{"compound": "Li2Be2PAs", "space_group": "P-6m2", "method": "r2SCAN", "volume per atom [Å³ per atom]": 14.8}